* HfZr2N3 in Immm: GGA-PBEsol B0 274 GPa
* ordered In0.5Al0.5N in P-4m2: GGA-PBE energy relative to the P-6m2 phase -315.3 meV/atom
* Bi2RuScO6 (bismuth ruthenium scandium oxide) in R3: DFT-LDA (remark: doubtful) volume 12.2 Å3/atom
* Ga6PAs5 in P3m1: GGA-PBEsol volume 22.2 Å3/atom
* Ge3N4 in I-43d: GGA-PBEsol theoretical Eg^dir 1.903 eV
* ordered LiTa0.5Nb0.5O3 in R3, under biaxial strain of +3% in the (0001) plane, other dimensions fixed: GGA-PBE theoretical band gap 4.02 eV
* HfSn3O8 in P-4m2, at 8 GPa: HSE06@PBE theoretical band gap 2.82 eV
* CsKHfF6 (cesium potassium hafnium fluoride) in P3m1, cell parameters taken from CsRbHfF6: HSE06@PBE theoretical band gap 9.42 eV